Crystal  Case  Theory  Remark  Intensity-weighted ⟨ν̃_harm⟩ [cm-1]
low-cristobalite SiO$_2$(101) (single-silanol coverage: 4.9 nm⁻²)  band of the antisymmetric deformation of CH3 bonded to N (8 modes per cell) at the reacting site after the step Hf-O-H* + SiH(NMe2)3 → Hf-O-SiH(NMe2)2* + HNMe2 (earlier: HfCl4 binds at O-H and loses Cl as HCl, then H2O replaces the grafted group's Cl with OH, releasing HCl (three times)), cell area 1.6 nm²  PBEsol  such values missed their lab check in r2SCAN+rVV10; the product may have lower forms  1424